Simulation summary

With PBE0-D3(BJ)//ωB97X-D3(BJ), we obtain for the gas-phase dissociative electron attachment e⁻ + BMe2(NSi2H6) → BMe2 + NSi2H6⁻ (remark: not checked against measurements) a reaction threshold energy from thermochemistry at 0 K of 2.73 eV.